DFT results

Q: What does DFT (PBE) give for CsMnCl3 (R-3m) (+3% uniaxial strain along [1-100]) (remark: not the ground state)?
A: The magnetic moment is 1.00 μB/atom.

Q: What does SevenNet-0 (machine-learned potential) give for In2Al2As3Sb (#160)?
A: The shear modulus (Hill average) is 19.98 GPa, the Young's modulus (Hill average) is 53.00 GPa, the elastic constant C11 is 76.99 GPa, the elastic constant C12 is 36.50 GPa, the elastic constant C13 is 35.81 GPa and the elastic constant C33 is 89.07 GPa.

Task: estimate the PET-OMat-S (machine-learned potential) result for HgMgS2 (#156) (remark: without LO-TO splitting).
Answer: highest zone-center phonon 313 cm-1

Task: estimate the PET-OMat-S (machine-learned potential) result for TaZn3 (#221).
Answer: volume 15.1 Å³/atom